First-principles data

Within r2SCAN+rVV10, ordered Cs<sub>1.5</sub>Rb<sub>0.5</sub>MgCl<sub>4</sub> (space group P-3m1, trigonal) is found to have a m<sub>e</sub>* (∥ ab) of 0.44 m_0 and a conduction-band effective mass along c of 0.46 m_0.
Cl<sub>6</sub>DyKNa<sub>2</sub> (space group R3, rhombohedral) was studied in HSE06 (remark: 4f levels left out), where its theoretical E<sub>g</sub>^dir equals 6.97 eV.
Within r2SCAN, CCo<sub>2</sub>La<sub>2</sub>Sn (space group Immm, orthorhombic) is found to have an average QTAIM charge of La of 1.46 e, an average QTAIM charge of Co of -0.41 e, an average QTAIM charge of Sn of -0.77 e and an average QTAIM charge of C of -1.33 e.
Within r2SCAN, FeMn<sub>2</sub>Ru (space group P4mm, tetragonal) is found to have an atomic volume of 13.3 Å^3/atom.
Al<sub>4</sub>AuIrSr<sub>2</sub> (space group Amm2, orthorhombic) was studied in r2SCAN, where its optical absorption per unit volume of a small spherical particle in water between 400 and 700 nm equals 24 μm²/μm³ and its optical absorption per unit volume of a small spherical particle in water between 700 and 1350 nm equals 6.8 μm²/μm³.
Within r2SCAN, Ti8RhPd3 (space group P4/mmm) is found to have an EFG V<sub>zz</sub> (Rh) of -3.32 ×10²¹ V/m² and a η<sub>Q</sub>(Rh) of 0.00.
Within r2SCAN, O<sub>2</sub>Pb<sub>2</sub>SeSr (space group P2<sub>1</sub>/m, monoclinic) is found to have a NN Pb–O separation of 2.20 Å, a NN Sr–O separation of 2.49 Å and a NN Pb–Se separation of 2.82 Å.
Within r2SCAN, Ca2Ir3AuGa4 (space group P-4m2) (remark: metallic, and in good metals electrons carry most of the heat) is found to have a B/G of 3.64, a compressional wave velocity of 4.07 km/s, a speed of sound (transverse waves) of 1.82 km/s, an average sound velocity of 2.06 km/s, a θ<sub>D</sub> of 232 K and a minimal lattice thermal conductivity (k<sub>min</sub>) of 0.62 W m⁻¹ K⁻¹.